Computed values

Formula  Space group  Case  Method  Remark  Result
bare Ru(0001)  -  band of the C-N stretch of NH bonded to C and Ru (mixed with the bend of CH bonded to two C and Ru; one mode per cell) at the reacting site after the step aniline → NHPh* + H* (aniline dissociates at a bond to H), 1.0 nm² cell  r2SCAN+rVV10  the product may have lower forms  mean length of the stretching bonds 1.360 Å; Cartesian force constant between the bond's two atoms (along the bond) 29.4 eV/Å²; share of the named motion in the band 46 %
V_O defect in amorphous In-Zn oxide, In/Zn = 1/1  -  E_F = E_CBM, μ = ½E(O2)  DD-PBE0  a learned potential made the glass; not checked against measurements  standard deviation over sites of the formation energy (charge +2) 0.66 eV
β-silicon nitride  P6_3/m  pair made of a vacancy on the nitrogen sublattice and substitutional phosphorus on the silicon site, lowest-energy configuration for each charge state  DFT-r2SCAN  not checked against measurements  relaxation volume (charge +2, Fermi level at the valence band top) -1.7 Å³; relaxation volume (charge +2, Fermi level at the conduction band bottom) 2.9 Å³; slope of the formation energy with tensile biaxial strain in the (001) plane (charge +2, Fermi level at the valence band top) -80 meV/%; slope of the formation energy with tensile strain under uniaxial stress along [100] (charge +2, Fermi level at the valence band top, minimum over orientations) -89 meV/%; slope of the formation energy with tensile strain under uniaxial stress along [100] (charge +2, Fermi level at the valence band top, maximum over orientations) 72 meV/%
Si(100)-(2×1), with one F on each dimer atom  -  C atom (in C2H6Al; bonded to 3 H and Al; one of 2 alike) of reacted AlMe3 (split into C2H6AlF (with F from the slab, on F) and CH3 (on Si)), coverage 0.85 per nm²  HSE06 ΔSCF on r2SCAN+rVV10 geometries  its lab check passed, but had no case like this; other products may be lower  core-level C 1s binding energy (from the vacuum level of the adsorbate-free surface, calibrated to one measured line) 289.01 eV
RhCl2⁺ + H + 2e⁻ channel in electron ionization of gaseous RhHCl2  -  -  r2SCAN-D4//ωB97X-D3(BJ)  not checked against measurements; a ground state's spin is unsure  thermochemical threshold energy at 0 K 12.24 eV
Al(CH3)2F adsorbed on the Al-terminated RuAl(100) surface  -  -  rev-vdW-DF2  -  zero-point energy change on adsorption 0.03 eV; net Bader charge on the adsorbate -0.38 e; work function change on adsorption (one adsorbate per 1.07 nm²) 0.18 eV; highest harmonic wavenumber of the adsorbate 2992 cm-1
a-InGaZnO4 (low density, 5.24 g/cc)  -  In atom (neighbours O at 2.02, 2.11, 2.14, 2.24 and 2.26 Å; nearest metal Zn at 3.11 Å; 3.12 Å from the defect) at an O vacancy holding two H (charge +1; as two H on metals; the missing O was bonded to 2 Ga and 2 Zn; nearest metals Ga at 1.8 Å, Zn at 2.1 Å, Ga at 2.7 Å, Zn at 3.0 Å and Zn at 3.6 Å)  HSE06 on r2SCAN geometries  a learned potential made the glass; the structure isn't a minimum in HSE06; this form is never the stable one in HSE06  net s spin on the atom (in its PAW sphere) -0.001 electrons; net p spin on the atom (in its PAW sphere) -0.002 electrons; net d spin on the atom (in its PAW sphere) 0.000 electrons
As2Se3 (arsenic triselenide)  C2/m  chlorine in an interstitial position  DFT-HSE06  -  distance from the Cl atom to its nearest neighbour, Se (charge +1) 2.29 Å; distance from the Cl atom to its nearest neighbour, Se (charge -1) 2.75 Å
fluorinated β-Ga2O3(010) with 11.6 F/nm²  -  reaction Ga(Me2amd)2* + F* → Ga vacancy + GaF(Me2amd)2(g) (Me2amd = N,N'-dimethylacetamidinate) at a top Ga atom (originally bonded to 3 F and 2 O), simulation cell with a 1.37 nm² cross-section parallel to the surface  r2SCAN+rVV10  not checked against measurements; a state may be metastable; the surface is metastable, as it has a lower form  desorption energy of the etch product 5.58 eV
the gas-phase ligand exchange RhCl(PF3)2 + AlH(CH3)2 → RhH(PF3)2 + Al(CH3)2Cl  -  -  ωB97M-V//ωB97X-D3(BJ)  not checked against measurements  reaction enthalpy at 298 K -81.5 kJ/mol; Gibbs energy of reaction at 100 °C and 1 bar -83.8 kJ/mol; Gibbs energy of reaction at 200 °C and 1 bar -84.8 kJ/mol; Gibbs energy of reaction at 300 °C and 1 bar -86.0 kJ/mol; Gibbs energy of reaction at 400 °C and 1 bar -87.2 kJ/mol
wurtzite CoO(0001) with 5.7 bridging OH per nm² (a model of cobalt's native oxide)  -  reaction [C2H3O2]* + Ru(tmm)(CO)3 → [C2H3O2]Ru(tmm)(CO)2* + CO (Ru(tmm)(CO)3 = tricarbonyl(trimethylenemethane)ruthenium) at a full inhibitor layer of acetic acid (bound by AcOH + OH* → C2H3O2* + H2O; 5.7 per nm²), 1.40 nm² cell, gas at 10 Pa  transition-state theory on HSE06-D3(BJ)//r2SCAN+rVV10  not checked against measurements; an unconfirmed saddle; with estimated vibrations  Arrhenius activation energy of the reaction from the adsorbed state (250 °C) 2.23 eV; log10 of the rate constant of the reaction from the adsorbed state in s⁻¹ (250 °C) -8.5; log10 of the reverse rate constant in s⁻¹ (250 °C) 7.7; log10 of the reaction probability per collision (250 °C) -23.0
PdAl2  Fm-3m  -  DFT-PBEsol  -  lattice constant a 5.887 Å
α-quartz silica  -  pair made of substitutional phosphorus on the silicon site and substitutional nitrogen on the oxygen site, charge +1, spin 1/2, about C1 symmetry, nucleus: P with 3 O at 1.53 Å and 1 N at 1.62 Å, part of the defect, 1.62 Å from the atom with the most spin  r2SCAN on HSE06 geometries  the isotropic part lacks core polarization  isotropic ³¹P hyperfine coupling a -93.1 MHz; axial ³¹P hyperfine coupling b (A∥ = a + 2b) 1.83 MHz
OH-terminated amorphous Al2O3 (7.2 OH nm⁻²)  -  reaction [C4H9O3P]H* + MoCl5 → [C4H9O3P]MoCl4* + HCl at a full inhibitor layer of butylphosphonic acid (bound by BuPO3H2 + OH* → PC4H10O3* + H2O; 5.4 per nm²), less one molecule per cell,, cell footprint 1.11 nm²  r2SCAN+rVV10  not checked against measurements; from a constrained structure, not a true saddle; one patch of a glass that a learned potential made; the reference layer relaxed to a lower form; the slab has a lower form; the true top may be higher  transition-state energy (relative to the separated reactants) -0.79 eV; activation barrier (from the adsorbed state) 0.73 eV
wet-etch step in which HF in water breaks the Si-O bond of the SiO2 cluster model Si(OSiH3)F2-OSiH3  -  explicit solvation by 6 further H2O, 1 mol dm⁻³ etchant, by an associative mechanism  LC-ωPBE-D3(BJ)/SMD//B3LYP-D4  this method missed its lab check  Gibbs energy barrier at 25 °C (largest rise from the reactants or any minimum reached first) 45.8 kJ/mol; log10 of the Eyring rate per bond in s⁻¹ (25 °C, 1 mol/L of etchant) 4.8
the gas-phase reaction CdMe2 + HF → CdMeF + CH4  -  -  ωB97M(2)//PBE0-D3(BJ)  not checked against measurements; the barrier from the reactants' complex may be much higher  activation enthalpy at 298 K (one step, from separated reactants) 39.9 kJ/mol
amorphous 5:1:3 indium-gallium-zinc oxide  -  O atom (bonded to 1 In, 1 Ga and 1 Zn; 3.21 Å from the defect) at an O vacancy holding two H (charge +2; as one H on metal and a hydroxyl; the missing O was bonded to 3 In and 1 Ga; nearest metals Ga at 1.8 Å, In at 2.3 Å, In at 2.3 Å, In at 2.3 Å and In at 3.5 Å)  HSE06 on r2SCAN geometries  such values missed their lab check; a learned potential made the glass  quadrupole coupling C_Q of ¹⁷O 5.18 MHz
clean TiN(100) surface  -  reaction RuO4 → RuO3* + O* at a full inhibitor layer of trimethoxy(propyl)silane (bound by Si(nPr)(OMe)3 → SiC5H13O2* + CH3O*; 1.7 per nm²), cell footprint 1.78 nm²  optB88-vdW//r2SCAN+rVV10  not checked against measurements; an unconfirmed saddle; other bonds change too  transition-state energy (relative to the separated reactants) -10.27 eV; shift of the transition-state energy by the inhibitor (inhibited less uninhibited surface, each at its best site) -4.21 eV
monoclinic HfO2  P21/c  Fe on Hf's site, charge -2, spin 2, about C1 symmetry, nucleus: O with 2 Hf at 1.99 to 2.01 Å and 1 Fe at 2.15 Å, 2.15 Å from the atom with the most spin  DFT-HSE06  -  principal ¹⁷O hyperfine value (smallest in size) -6.63 MHz; principal ¹⁷O hyperfine value (middle in size) -7.42 MHz; principal ¹⁷O hyperfine value (largest in size) -13.0 MHz; core-polarization part of the isotropic ¹⁷O hyperfine coupling 1.41 MHz
gas-phase reaction Zn(NHMe)2 → Zn(NHMe) + NHMe  -  -  a collision-limit estimate on ωB97M(2)//PBE0-D3(BJ)  not checked against measurements  log10 of an upper bound on the high-pressure rate constant in s⁻¹ (200 °C) -16.8; log10 of an upper bound on the high-pressure rate constant in s⁻¹ (300 °C) -10.5; log10 of an upper bound on the high-pressure rate constant in s⁻¹ (400 °C) -6.1
BN (boron nitride)  F-43m  substitutional tungsten on the boron site, charge state q = 0, spin S = 1/2, defect density 1×10²⁰ cm⁻³  r2SCAN + T-matrix and Boltzmann transport  this method missed its lab check; leaves out scattering by the defect's spin or reorientation; the force constants are rough  lattice thermal conductivity at 200 K 257 W/(m K); lattice thermal conductivity at 400 K 242 W/(m K); lattice thermal conductivity at 600 K 217 W/(m K)
dissociative ionization of gaseous PtCl by electron impact to form Pt⁺ + Cl + 2 e⁻  -  -  PBE0-D3(BJ)//ωB97X-D3(BJ)  not checked against measurements  thermochemical threshold energy at 0 K 12.33 eV
H-covered Si0.5Ge0.5(100)-(2×1) in which both atoms of every dimer carry one H each  -  reaction Si-H* + PCl3 → Si-Cl* + PHCl2, 10 Pa gas pressure, 1.22 nm² cell  transition-state theory on optB88-vdW//r2SCAN+rVV10  r2SCAN+rVV10 missed its lab check on sticking probabilities; one random arrangement of the alloy; the saddle covers only part of the step; with estimated vibrations  log10 of the net rate per site in s⁻¹, ignoring competing reactions (150 °C) -9.4; log10 of the net rate per site in s⁻¹, ignoring competing reactions (250 °C) -7.6; log10 of the net rate per site in s⁻¹, ignoring competing reactions (350 °C) -6.3; log10 of the net rate per site in s⁻¹, ignoring competing reactions (450 °C) -5.4
adsorbed O atom on Ni(111)  -  -  rev-vdW-DF2  -  shortest bond from adsorbate O to surface Ni 1.82 Å